r²SCAN+rVV10 predicts that an unsupported (-111) nanosheet comprising 6 cationic layers of m-ZrO₂ (P21/c) (2×1 cell, bare, doped with 2 Al for Zr and 1 O vacancy per 89 Å² cell, dopants in the outermost cation layer) (remark: not checked against measurements; the k-mesh can miss a band edge) has a dopant-side surface ionization potential of 6.47 eV, an ionization energy (IE) on the side opposite the dopants of 6.85 eV, an electron affinity (E_vac − EC), near-dopant face of 2.56 eV, an E_vac − E_CBM at the far surface of 2.95 eV and a calculated energy gap (counting any surface states) of 3.90 eV.
RPBE//r²SCAN+rVV10 gives the reaction O-Hf(NEtMe)3* + O → O-HfO(NEtMe)2* + NEtMe (ligand's substitution by a radical; following O-H* + Hf(NEtMe)4 → O-Hf(NEtMe)3* + HNEtMe; the grafted Hf is bonded to two O of the surface) on monoclinic HfO₂(-111) with hydroxyl coverages of 2.3 OH/nm² (terminal) and 2.3 OH/nm² (bridging) (1.31 nm² cell) (remark: not checked against measurements; an electron probably moves on adsorption; its electronic state is in doubt; the surface has already gained unpaired spins) a pre-reaction adsorption energy, negative when bound of -1.77 eV.
DFT-r2SCAN predicts that an O atom (bonded to 1 Ga and 2 Zn; 3.17 Å from the defect) at an O vacancy with one H 2.1 Å away (charge -1; as H on metal; the missing O was bonded to 3 Ga; the metals nearest to the vacant site are Ga at 1.5 Å, Ga at 1.6 Å, Ga at 2.1 Å, Ga at 3.2 Å and Zn at 3.3 Å) in a-GaZnO (Ga:Zn = 5:1) (remark: not checked against measurements; a learned potential made the glass; metals trap two of the electrons; without the cell's charged background, about 0.2 eV higher per unit of positive charge; with the core hole its sign may differ) has an O 1s binding energy shift in the initial-state approximation, relative to the O mean in the pristine film of -0.47 eV and a change in the atom's initial-state O 1s binding energy on introducing the defect of -0.05 eV.
DFT-r2SCAN predicts that an ordered substitutional alloy with Mg occupying 1/16 of the Ru sites in Ru (P6₃/mmc, hexagonal) (neutral Ru15Mg cell of symmetry P-6m2, in tension along [0001], other stresses relaxed) (remark: run without spin, though a magnetic state lies lower at the highest stress) has an interatomic distance for the most elongated Ru–Ru neighbor pair under 0% tensile strain of 2.654 angstrom, an interatomic distance for the most elongated Ru–Ru neighbor pair under 1% tensile strain of 2.673 angstrom, an interatomic distance for the most elongated Ru–Ru neighbor pair under 2.5% tensile strain of 2.703 angstrom, an interatomic distance for the most elongated Ru–Ru neighbor pair under 5% tensile strain of 2.762 angstrom, an interatomic distance for the most elongated Ru–Ru neighbor pair under 7.5% tensile strain of 2.852 angstrom and an interatomic distance for the most elongated Ru–Ru neighbor pair under 10% tensile strain of 2.951 angstrom.
HSE06 on r²SCAN+rVV10 geometries predicts that an unsupported (111) nanosheet comprising 3 cationic layers of m-ZrO₂ (P21/c) (with 4 × (O replaced by 2 F) on each face per 49 Å² cell) (remark: not checked against measurements) has an ionization energy shift with respect to the bare film (referenced to the bulk band edge, average of both faces) of 2.81 eV.
RPBE on rescaled PBEsol geometries predicts that the step along [011] on the (100) surface of Co (Fm-3m) (unreconstructed, one layer high, from the vicinal (11 -1 1) surface with terraces 13.5 Å wide) (remark: such dipoles came out smaller than the few measured ones) has a step dipole moment per repeat unit (positive when it reduces the work function) of 0.041 D.
harmonic transition-state theory on optB88-vdW//rev-vdW-DF2 gives the reaction Me-amd* → CH3CNCH3* + CH3N* on Sc/Si-terminated ScSi(010) (axes c < a < b) (Me-amd: N,N'-dimethylacetamidinate) (remark: the same calculation in rev-vdW-DF2 missed its lab check on barriers; the surface itself rearranges; the barrier may be too low, as DFT didn't follow the whole path) a log10(k1/s⁻¹), forward step, T = 200 °C of -3.2, a log10(k1/s⁻¹), forward step, T = 300 °C of -0.5, a log10(k1/s⁻¹), forward step, T = 400 °C of 1.5 and a base-10 logarithm of the per-site reverse rate constant in s⁻¹ at 300 °C and unit coverages of 4.5.
ωB97M-V/SMD//B3LYP-D4 gives the wet chemical oxidation of the Ge-Si bond in SiGe (cluster model Ge(SiH₃)(OH)₂-SiH₃) by aqueous H₂O₂ (6 further explicit waters, etchant at 1 mol/L, multistep oxidation) (remark: this method missed its lab check; the change with temperature is unreliable; ωB97M-V's barriers for Ge and SiGe are far above those from measured etch rates) a log10 of the per-bond transition state theory rate in s⁻¹ at 80 °C in 1 M etchant of -0.9.